formula & space group & system & functional & remark & result \\
\hline
cubic RhLaLiSb & F$\bar{4}$3m & - & DD-r2SCANH & - & calculated E$_g$ (direct) 1.188 eV \\
monoclinic Cd$_2$Sn$_2$As$_2$BiSb & C2 & +2.4% uniaxial strain parallel to [100] & r2SCAN meta-GGA & - & unit-cell parameter a 14.55 Å; lattice constant b 6.227 Å; unit-cell edge length c 6.446 Å; volumetric mass density 6.030 g/cm3; average nearest-neighbor distance 2.717 Å; shortest Bi–X distance (X in the first shell) 2.894 Å \\
inverse perovskite AlSc$_3$N & - & - & r2SCAN meta-GGA & - & volume per atom 17 A^3/atom \\
cubic AlCuY$_2$ & Fm$\bar{3}$m & - & HISS & - & K$_0$ 68 GPa \\
CaCuO2 & C2/m & on the lattice of CaAuO2 & PBEsol+DMFT & - & max. long-lived d moment (PM state) 0.008 Bohr magnetons; maximum equal-time d-shell moment 0.862 Bohr magnetons \\
rhombohedral CrCu$_2$Br$_6$ & R$\bar{3}$ & - & rVV10 & doubtful: the cell is unstable against strain in DFT & elastic tensor component C$_{11}$ -161.2 GPa; elastic tensor component C$_{12}$ 252.2 GPa; elastic tensor component C$_{13}$ 13.53 GPa; elastic tensor component C$_{33}$ 30.37 GPa; elastic tensor component C$_{44}$ -18.38 GPa \\
Li2LaYTe4 & P2/m & - & r2SCAN meta-GGA & - & volume per atom 31 A^3/atom \\
orthorhombic LiO$_2$Cl & Cmcm & - & rVV10 & without LO-TO splitting & maximum zone-center phonon frequency (no LO-TO splitting) 772 cm⁻¹ \\
LaYCo2 & Amm2 & - & optB86b-vdW & - & D(E) averaged from about 0.4 eV below to about 0.4 eV above E$_F$ 0.788 states/eV per atom; spin polarization around the Fermi energy -1.40 %; largest local magnetic moment (spin contribution) 0.769 Bohr magnetons \\
orthorhombic In$_2$GaZnAu$_4$Ba$_2$ & C222 & under biaxial strain of -1% in the (001) plane & r2SCAN meta-GGA & - & distance from Ga to its farthest first-shell neighbor 2.726 Å; (001) out-of-plane strain 1.579 % \\
trigonal AlGa$_2$BSb$_4$ & P3m1 & - & PET-OMat-S (machine-learned potential) & without LO-TO splitting & maximum zone-center phonon frequency (no LO-TO splitting) 501 cm⁻¹ \\
trigonal Pt$_2$ZrS$_2$Te$_4$ & P3m1 & - & optB88-vdW & - & D(E) averaged from about 0.2 eV below to about 0.2 eV above E$_F$ 0.481 states/eV per atom \\
hexagonal Ca$_2$Zn$_2$SiAl & P$\bar{6}$m2 & - & HSE06 hybrid DFT & doubtful: it relaxed to a cell whose proportions differ from the given one's by over 8% & volume per atom 22 A^3/atom \\
tetragonal GaAu$_3$Sb$_2$ & I4/mmm & - & PET-OMat-S (machine-learned potential) & - & Hill-averaged shear modulus G$_H$ 8.00 GPa; modulus of elasticity (Hill average) 23.07 GPa; elastic tensor component C$_{11}$ 80.40 GPa; elastic tensor component C$_{12}$ 75.56 GPa; elastic tensor component C$_{13}$ 48.45 GPa; elastic tensor component C$_{33}$ 94.39 GPa \\
rhombohedral ordered Sn$_{0.3}$Si$_{0.7}$ & R3m & - & MS-B86bl & - & E$_{form}$ 0.2 eV atom⁻¹ \\
Pd2AuIn4 & C2/m & +4.5% shear strain between [010] and [001] & HSE06 hybrid DFT & - & calculated electronic band gap 0.0 eV \\